Calculations on Pb2FeWO6 (Fm-3m) with PBEsol yield a net magnetic moment μ of 0.40 Bohr magnetons per atom.

With r2SCAN, we obtain for Co₂CuNi₃ (P4/mmm, tetragonal) a lattice parameter along the a axis of 2.462 angstrom, a lattice parameter c of 10.60 angstrom, a volumetric mass density of 9.239 g/cm³, an avg. NN distance r_NN of 2.448 angstrom and an average distance from Ni to its 12 nearest neighbors of 2.474 angstrom.

Calculations on Cr₄VZr (F4̄3m, cubic) with mBEEF yield an average DOS within approximately ±0.4 eV of the Fermi level of 0.815 states/eV per atom.

Calculations on Rh₅Ti₃ (P4/mmm, tetragonal) with BEEF-vdW yield an E_form of -0.64 eV per atom.